Calculated properties

Calculations on bromine incorporated on the sulfur sublattice (site 3 of 3) in monoclinic Rb$_{2}$Ag$_{4}$S$_{3}$ in #12 (1 in 12) with AM05 (remark: doubtful: it includes the strain energy of another functional's geometry) yield a substitution energy E$_{sub}$ of -0.10 eV.
Calculations on yttrium incorporated on the hafnium sublattice in tetragonal HfCuGe$_{2}$ in #129 (1 in 8) with HSE06 yield a substitution energy E$_{sub}$ of 0.04 eV.
Calculations on Bi substituting for S (site 3 of 3) in CdZn3S3Te in Cm (1 in 12) with r²SCAN yield a substitution energy E$_{sub}$ of 2.83 eV.
Calculations on beryllium incorporated on the antimony sublattice in tetradymite-type Sb$_{2}$SeTe$_{2}$ (1 in 14) with r²SCAN+D3(BJ) (remark: doubtful) yield a substitution energy E$_{sub}$ of 0.44 eV.
Calculations on Sn substituting for Bi in Bi2Sb2SeTe5 in C2/m (1 in 6) with MACE-MPA-0+D3(BJ) (machine-learned potential) yield a substitution energy E$_{sub}$ of -0.01 eV.
With r²SCAN+rVV10, we obtain for nickel incorporated on the iron sublattice (site 2 of 2) in monoclinic RbKFe$_{2}$Se$_{4}$ in #5 (1 in 8) a substitution energy E$_{sub}$ of 0.97 eV.
With PBEsol, we obtain for aluminum incorporated on the gallium sublattice (12-fold site) in tetragonal CaPtGa$_{5}$ in #123 (1 in 20) a substitution energy E$_{sub}$ of 0.10 eV.
Calculations on indium incorporated on the lead sublattice (site 1 of 3) in orthorhombic SrPb$_{3}$Ti$_{4}$O$_{12}$ in #38 (1 in 6) with PBEsol (remark: doubtful: it relaxed to a cell whose proportions differ from the given one's by over 8%) yield a substitution energy E$_{sub}$ of 1.11 eV.
Calculations on iodine incorporated on the sulfur sublattice in tetragonal ordered HgS$_{0.4}$Te$_{0.6}$ in #119 (1 in 10) with optB86b-vdW (remark: doubtful: it includes the strain energy of another functional's geometry) yield a substitution energy E$_{sub}$ of -0.49 eV.
With SOGGA11, we obtain for phosphorus incorporated on the sulfur sublattice (site 4 of 8) in triclinic Ta$_{2}$WSnS$_{8}$ in #1 (1 in 16) (remark: doubtful: it includes the strain energy of another functional's geometry) a substitution energy E$_{sub}$ of 0.76 eV.
With PBEsol, we obtain for Cd substituting for Al (9-fold site) in PdAl5 in I4/mcm (1 in 40) a substitution energy E$_{sub}$ of 0.41 eV.
With PBEsol, we obtain for Mg substituting for Pt in Pt in Fm-3m (1 in 27) a substitution energy E$_{sub}$ of -2.45 eV.
Calculations on As substituting for Se (next to 2 Pt and 1 Zr) in HfZr2PtSe8 in P2/m (1 in 16) with MACE-MPA-0+D3(BJ) (machine-learned potential) yield a substitution energy E$_{sub}$ of 0.79 eV.
Calculations on chlorine incorporated on the fluorine sublattice in cubic AgF$_{3}$ in #204 (1 in 24) with TM (remark: doubtful: it includes the strain energy of another functional's geometry) yield a substitution energy E$_{sub}$ of 1.05 eV.
Calculations on iron incorporated on the cobalt sublattice (next to 8 Al) in orthorhombic Co$_{4}$Al$_{3}$Ge in #47 (1 in 16) with PBEsol yield a substitution energy E$_{sub}$ of 0.29 eV.
With HSE06, we obtain for antimony incorporated on the tin sublattice (site 2 of 3) in tetragonal Ba$_{2}$Rh$_{3}$IrSn$_{4}$ in #115 (1 in 16) a substitution energy E$_{sub}$ of -0.37 eV.
Calculations on bismuth incorporated on the tin sublattice in tetragonal MgAg$_{2}$SnSe$_{4}$ in #82 (1 in 4) with HSE06 (remark: doubtful: it includes the strain energy of another functional's geometry) yield a substitution energy E$_{sub}$ of 1.48 eV.
With r²SCAN+rVV10, we obtain for Na substituting for Ge in GeBi2Te4 in R-3m (1 in 4) a substitution energy E$_{sub}$ of -1.40 eV.
With PET-OMat-S (machine-learned potential), we obtain for aluminum incorporated on the boron sublattice (site 2 of 2) in rhombohedral InGa$_{2}$B$_{2}$As$_{5}$ in #160 (1 in 8) a substitution energy E$_{sub}$ of -2.01 eV.
Calculations on Ti substituting for Hf in ScHf2Co4Si4 in C2/m (1 in 6) with PBEsol yield a substitution energy E$_{sub}$ of 0.19 eV.
Calculations on bismuth incorporated on the hafnium sublattice (site 2 of 2) in hexagonal BaHf$_{3}$N$_{4}$ in #194 (1 in 18) with PET-MAD-S 1.6 (machine-learned potential) yield a substitution energy E$_{sub}$ of 6.35 eV.
With r²SCAN, we obtain for carbon incorporated on the arsenic sublattice in monoclinic Cd$_{2}$Ge$_{2}$P$_{3}$As in #5 (1 in 4) (remark: doubtful) a substitution energy E$_{sub}$ of 3.00 eV.
Calculations on phosphorus incorporated on the selenium sublattice (site 6 of 6) in trigonal HfZrPtSe$_{6}$ in #156 (1 in 24) with rVV10 yield a substitution energy E$_{sub}$ of 0.69 eV.
Calculations on zirconium incorporated on the calcium sublattice in tetragonal CaCo$_{4}$P$_{2}$ in #136 (1 in 4) with HSE06 (remark: doubtful: the cell isn't fully relaxed) yield a substitution energy E$_{sub}$ of -1.02 eV.
With PET-OMAD-S (machine-learned potential), we obtain for cadmium incorporated on the indium sublattice in Bi2Te3-type In$_{2}$Te$_{3}$ (1 in 14) (remark: doubtful: it includes the strain energy of another functional's geometry) a substitution energy E$_{sub}$ of 0.32 eV.
With BEEF-vdW, we obtain for hafnium incorporated on the copper sublattice in orthorhombic SrCuO$_{2}$ (1 in 8) (remark: doubtful: it includes the strain energy of another functional's geometry) a substitution energy E$_{sub}$ of -5.48 eV.
With SCAN+rVV10, we obtain for ruthenium incorporated on the tungsten sublattice in tetragonal WGe$_{2}$ in #139 (1 in 9) (remark: doubtful: it includes the strain energy of another functional's geometry) a substitution energy E$_{sub}$ of -0.06 eV.
With r²SCAN+SOC, we obtain for tellurium incorporated on the boron sublattice (site 2 of 3) in hP12-WB$_{2}$ in #194 (1 in 32) a substitution energy E$_{sub}$ of 10.37 eV.
Calculations on bismuth incorporated on the tantalum sublattice in B-Ta$_{2}$O$_{5}$ in #15 (1 in 8) with PET-OMat-S (machine-learned potential) yield a substitution energy E$_{sub}$ of 7.89 eV.
With PBEsol, we obtain for Ga substituting for Si in HfSiC2 in P-4m2 (1 in 8) a substitution energy E$_{sub}$ of 0.98 eV.
Calculations on chlorine incorporated on the boron sublattice in CrB-type NbB in #63 (1 in 14) with SevenNet-l3i5 (machine-learned potential) yield a substitution energy E$_{sub}$ of 2.75 eV.
With AM05, we obtain for Pb substituting for In (site 2 of 2) in TlInBr3 in R3 (1 in 6) (remark: doubtful: it includes the strain energy of another functional's geometry) a substitution energy E$_{sub}$ of 0.10 eV.